Simulation summary

We ran r2SCAN on Ti2VPd [P4/mmm] and found that its elastic constant (C11) is 181 GPa, its elastic constant (C12) is 118 GPa, its elastic constant (C13) is 109 GPa, its elastic constant (C33) is 232 GPa, its elastic constant (C44) is 69.1 GPa and its elastic constant (C66) is 57.2 GPa.

We ran r2SCAN on Ba2MoO3F4 [Cc] and found that its elastic constant (C11) is 96.8 GPa, its elastic constant (C12) is 47.4 GPa, its elastic constant (C13) is 45.5 GPa, its elastic constant (C22) is 93.5 GPa, its elastic constant (C23) is 48.7 GPa and its elastic constant (C33) is 109 GPa.

We ran r2SCAN on Zn₄Pd₅Nb [P4/mmm] and found that its elastic constant (C11) is 268 GPa, its elastic constant (C12) is 98.9 GPa, its elastic constant (C13) is 148 GPa, its elastic constant (C33) is 204 GPa, its elastic constant (C44) is 93.6 GPa and its elastic constant (C66) is 53.6 GPa.

When CdPbO₃ [Pnma] is calculated with r2SCAN, the elastic constant (C11) is 255 GPa, the elastic constant (C12) is 105 GPa, the elastic constant (C13) is 127 GPa, the elastic constant (C22) is 205 GPa, the elastic constant (C23) is 98.3 GPa and the elastic constant (C33) is 208 GPa.

When Nb₄Li₃O₁₂ [P1] is calculated with r2SCAN, the elastic constant (C11) is 163 GPa, the elastic constant (C12) is 50.7 GPa, the elastic constant (C13) is 69.8 GPa, the elastic constant (C22) is 158 GPa, the elastic constant (C23) is 55.4 GPa and the elastic constant (C33) is 213 GPa.

We ran r2SCAN on Sr3Mg2Au4 [C2/m] and found that its elastic constant (C44) is 21.3 GPa, its elastic constant (C55) is 19.9 GPa, its elastic constant (C66) is 28.6 GPa, its elastic constant (C15) is 1.5 GPa, its elastic constant (C25) is -3.8 GPa and its elastic constant (C35) is -3.4 GPa.

When Ba3GaGe3 [Imm2] is calculated with r2SCAN, the elastic constant (C44) is 22.2 GPa, the elastic constant (C55) is 14.1 GPa and the elastic constant (C66) is 37.4 GPa.

We ran r2SCAN on CuNi₄Ba₂Si₄ [C2/m] and found that its elastic constant (C44) is 43.1 GPa, its elastic constant (C55) is 29.9 GPa, its elastic constant (C66) is 20.9 GPa, its elastic constant (C15) is -4.1 GPa, its elastic constant (C25) is -12.0 GPa and its elastic constant (C35) is 6.7 GPa.

When PtCu₂Ho₂Ba₃O₁₀ [C2/m] is calculated with r2SCAN, the elastic constant (C44) is 54.2 GPa, the elastic constant (C55) is 64.1 GPa, the elastic constant (C66) is 43.1 GPa, the elastic constant (C15) is -24.0 GPa, the elastic constant (C25) is 2.8 GPa and the elastic constant (C35) is -3.5 GPa.

When α-Ti(HPO₄)₂·H₂O is calculated with r²SCAN+rVV10, the elastic constant (C11) is 108 GPa, the elastic constant (C12) is -10.4 GPa, the elastic constant (C13) is 17.4 GPa, the elastic constant (C22) is 100 GPa, the elastic constant (C23) is 18.6 GPa and the elastic constant (C33) is 42.4 GPa.

We ran r2SCAN on Co₂La₂Ge₂C [C2/m] and found that its elastic constant (C46) is 11.7 GPa.

We ran r²SCAN+rVV10 on Y5AlTe4 [I4/m] and found that its elastic constant (C16) is 18.9 GPa.

When Ga₂Cu₄YCaSr₄O₁₄ [C2] is calculated with r2SCAN, the elastic constant (C46) is -2.7 GPa.

When CuNiFeGe₂ [Pmma] is calculated with r2SCAN, the elastic constant (C44) is 74.1 GPa, the elastic constant (C55) is 50.0 GPa and the elastic constant (C66) is 84.8 GPa.

When CaS2O7 [P-1] is calculated with r2SCAN, the elastic constant (C45) is -12.0 GPa, the elastic constant (C46) is -6.2 GPa and the elastic constant (C56) is 8.3 GPa.

When RhCoZr₂ [P2₁/m] is calculated with r2SCAN, the elastic constant (C44) is 68.0 GPa, the elastic constant (C55) is 45.9 GPa, the elastic constant (C66) is 61.5 GPa, the elastic constant (C15) is -4.4 GPa, the elastic constant (C25) is 0.7 GPa and the elastic constant (C35) is -8.6 GPa.

We ran r²SCAN+rVV10 on CdSmCsSe₃ [Cmcm] and found that its elastic constant (C44) is 9.3 GPa, its elastic constant (C55) is 23.1 GPa and its elastic constant (C66) is 16.3 GPa.

When Zn₂Sc₃Y [Pmc2₁] is calculated with r2SCAN, the elastic constant (C11) is 117 GPa, the elastic constant (C12) is 43.0 GPa, the elastic constant (C13) is 48.5 GPa, the elastic constant (C22) is 108 GPa, the elastic constant (C23) is 48.5 GPa and the elastic constant (C33) is 85.0 GPa.

When PdY₂Ge [P2₁/m] is calculated with r2SCAN, the elastic constant (C46) is 1.3 GPa.

We ran r2SCAN on Ga₄Ti₂La [I4/mmm] and found that its elastic constant (C11) is 184 GPa, its elastic constant (C12) is 68.7 GPa, its elastic constant (C13) is 44.0 GPa, its elastic constant (C33) is 151 GPa, its elastic constant (C44) is 9.3 GPa and its elastic constant (C66) is 65.6 GPa.

When Y4Cu6MnS10 [P-1] is calculated with r2SCAN, the elastic constant (C44) is 43.3 GPa, the elastic constant (C55) is 36.5 GPa, the elastic constant (C66) is 46.5 GPa, the elastic constant (C14) is 4.4 GPa, the elastic constant (C15) is 3.5 GPa and the elastic constant (C16) is 0.8 GPa.

When CoAgF₃ [P-1] is calculated with r²SCAN+U, the elastic constant (C45) is -0.7 GPa, the elastic constant (C46) is -3.4 GPa and the elastic constant (C56) is -0.3 GPa.

We ran r²SCAN+rVV10 on BiLa₄As₂Se [P2/m] and found that its elastic constant (C11) is 117 GPa, its elastic constant (C12) is 35.2 GPa, its elastic constant (C13) is 49.3 GPa, its elastic constant (C22) is 117 GPa, its elastic constant (C23) is 49.5 GPa and its elastic constant (C33) is 103 GPa.

When Al₅Pd₄Y₂ [Fmmm] is calculated with r2SCAN, the elastic constant (C11) is 209 GPa, the elastic constant (C12) is 66.5 GPa, the elastic constant (C13) is 78.8 GPa, the elastic constant (C22) is 179 GPa, the elastic constant (C23) is 79.0 GPa and the elastic constant (C33) is 194 GPa.